formula	space group	functional	result	experimental value
VNiSi2	Pnma	r2SCAN	max. atomic moment 1.19 Bohr magnetons; magnetization 0.00 T; spin polarization ratio at the Fermi energy (absolute value) 0.00 %; energy of the lowest non-ferromagnetic order relative to the ferromagnetic state -28 meV per magnetic atom	-
monoclinic FeSi3O8	P2	r²SCANh	r²SCANh bandgap E_g 1.37 eV; offset of the lowest direct bandgap above the fundamental bandgap with the r2SCANh hybrid functional 0.01 eV	-
triclinic copper(II) hexafluorosilicate	P-1	r²SCAN+U	ρ_calc 3.93 g/cc; formation energy ΔE_cp relative to the most competing phases -7 meV per atom	-
monoclinic SrY2ZnO5	P2_1/m	r²SCAN+rVV10	volume per atom 14.2 Å^3/atom	-
tetragonal Th2TaOs5O2	I4/mmm	r2SCAN	net magnetization 0.00 Bohr magnetons per atom	-
NbS3-I	P-1	r²SCAN+rVV10	ρ_calc 4.09 g/cc; atomization energy per atom 4.95 eV atom⁻¹	density = 4.143 g/cm³ (distorted ZrSe3 type)
orthorhombic Sr2RhSe3F	Pca2_1	r2SCAN	ρ_calc 5.37 g/cc; formation energy ΔE_cp relative to the most competing phases 69 meV per atom; atomization energy per atom 4.54 eV atom⁻¹	-
orthorhombic Li5Fe3Co2RuAs6	Pmm2	r2SCAN	shear modulus μ 29 GPa; elastic modulus (E) 72 GPa	-
cubic LaPtSb	F-43m	the relaxation of a second structure type (r²SCAN)	change in DFT band gap on transformation to the ZrBeSi-type structure -0.31 eV; ΔV/V for the transformation to the ZrBeSi structure type -4.2 %	-
monoclinic CrHfNSe2	P2_1/m	r²SCAN+rVV10	E_form -1.38 eV atom⁻¹	-
orthorhombic BaMnO2	Imma	HSE06	calculated min. direct gap 2.10 eV; calculated fundamental gap including spin–orbit effects 1.58 eV	-
tetragonal Fe5Ga3	I4/mmm	r2SCAN	ρ_calc 7.99 g/cc; formation energy ΔE_cp relative to the most competing phases 36 meV per atom; atomization energy per atom 4.07 eV atom⁻¹; density of states at the Fermi level 0.39 per eV per atom	-
monoclinic CuMg9O10	C2/m	r²SCAN+U	max. atomic moment 0.72 Bohr magnetons; magnetization 0.00 T; energy of the lowest non-ferromagnetic order relative to the ferromagnetic state -1 meV per magnetic atom	-
rhombohedral Ca7Ru2O12	R32	r2SCAN	calculated band gap E_g 1.55 eV	-
monoclinic LaSmSiO5	C2/c	r2SCAN	E_form -3.59 eV atom⁻¹	-
rhombohedral Sc3HfIrPt3BiSb3	R3m	r2SCAN	volume per atom 21.6 Å^3/atom	-
monoclinic Y2Ni2O5	P2_1/c	r²SCAN+U	max. atomic moment 1.67 Bohr magnetons; magnetization 0.00 T; energy of the lowest non-ferromagnetic order relative to the ferromagnetic state -66 meV per magnetic atom	-
orthorhombic Mo4Si	Pnnm	r2SCAN	E_form -0.10 eV atom⁻¹	-
monoclinic FeScGeSe5	P2_1/m	r²SCAN+rVV10	ρ_calc 4.83 g/cc; formation energy ΔE_cp relative to the most competing phases 53 meV per atom; atomization energy per atom 4.13 eV atom⁻¹	-
SrCu2O2	I41/amd	r²SCANh	calculated band gap E_g 2.91 eV	band gap = 3.3 eV (298 K)
orthorhombic CaHfSe3	Pnma	r²SCANh	calculated min. direct gap 1.86 eV; calculated fundamental gap including spin–orbit effects 1.70 eV; ρ_calc 6.08 g/cc; formation energy ΔE_cp relative to the most competing phases 72 meV per atom	-
MnRuO4	I41md	r²SCAN+U	maximum altermagnetic spin splitting 0.45 eV; average AM spin splitting 0.127 eV; energy gain of the most stable altermagnetic configuration over the lowest non-altermagnetic one 1.2 meV per magnetic atom	-
rhombohedral LuYMgSnO6	R3	r2SCAN	volume per atom 12.4 Å^3/atom	-
tetragonal ZnNiZrO4	P4_122	r²SCAN+U	max. atomic moment 1.68 Bohr magnetons; magnetization 0.00 T; energy of the lowest non-ferromagnetic order relative to the ferromagnetic state -1.6 meV per magnetic atom	-
monoclinic BiCu2InTe4	C2/m	r²SCAN+rVV10	ρ_calc 6.76 g/cc; formation energy ΔE_cp relative to the most competing phases 30 meV per atom; atomization energy per atom 3.17 eV atom⁻¹; density of states at the Fermi level 0.08 per eV per atom	-
orthorhombic MoNi3As3	Pmm2	r²SCAN+rVV10	net magnetization 0.00 Bohr magnetons per atom	-
BiOF	P213	r2SCAN	calculated band gap E_g 3.76 eV	BiOF (P4/nmm): band gap = 3.4 eV
Fe4Sc2O9	R-3c	r²SCAN+U	B_0 187 GPa	-
orthorhombic Ti2Mo3Mn6In	Immm	r2SCAN	ρ_calc 7.57 g/cc; formation energy ΔE_cp relative to the most competing phases 164 meV per atom; atomization energy per atom 3.94 eV atom⁻¹; density of states at the Fermi level 0.75 per eV per atom	-
cubic Ti5Cu8Ga3	Pm-3m	r2SCAN	max. atomic moment 0.92 Bohr magnetons; magnetization 0.13 T; spin polarization ratio at the Fermi energy (absolute value) 4 %; energy of the lowest non-ferromagnetic order relative to the ferromagnetic state 24.4 meV per magnetic atom	-
orthorhombic CuSi2	Cmcm	r2SCAN	volume per atom 16.8 Å^3/atom	-
γ-GeSi2N4	-	r2SCAN	net magnetization 0.00 Bohr magnetons per atom	-